A surface Hf atom (bonded to 6 O, and to F of the adsorbate; 3.8 Å below the adsorbate-free surface's top heavy atom; one of 2 alike) beside reacted NF3 (split into NO (with O from the slab, with no bond to the surface) and 3 × F (on Hf)) on amorphous HfO2 with 6.7 F per nm² (coverage 0.84 per nm²) was studied in PBEsol ΔSCF on r2SCAN+rVV10 geometries (remark: its lab check passed, but had no case like this; one small patch, and a learned potential made the glass; the surface is metastable, as it has a lower form; other products may be lower; less sure for a transition metal in a compound), where its core-level Hf 4f7/2 binding-energy shift (relative to the substrate's own line) equals 0.55 eV.